First-principles data

- Nd2Sn2O7 [Fd-3m]: r²SCAN electronic contribution to the dielectric constant from r2SCAN 4.16
- ScAl7N8 [Cm]: r²SCAN electronic contribution to the dielectric constant from r2SCAN 4.52
- MgCdGe2P4 [I-4]: r²SCAN electronic contribution to the dielectric constant from r2SCAN 9.46
- BaSe2S [P-42_1m]: r²SCAN electronic contribution to the dielectric constant from r2SCAN 6.21
- Ga2Si2O7 [C2/m]: r²SCAN electronic contribution to the dielectric constant from r2SCAN 3.22
- Ag2ZnIn2S5 [C2221]: r²SCAN electronic contribution to the dielectric constant from r2SCAN 6.38
- Al4SbAs3 [P-43m]: r²SCAN electronic contribution to the dielectric constant from r2SCAN 8.80
- Ge2N3H [Cmc2_1]: r²SCAN electronic contribution to the dielectric constant from r2SCAN 4.29
- Bi3ScO6 [R-3]: r²SCAN electronic contribution to the dielectric constant from r2SCAN 5.65
- Na2CuTaSe4 [Fddd]: r²SCAN electronic contribution to the dielectric constant from r2SCAN 5.17
- Cd3Zn2TeS4 [Imm2]: r²SCAN electronic contribution to the dielectric constant from r2SCAN 6.13
- BaAg2GeS4 [I-42m]: r²SCAN electronic contribution to the dielectric constant from r2SCAN 6.09